We ran DFT (LDA) on HfF₂ (I4/mmm) and found that its formation energy is -2.55 eV per atom.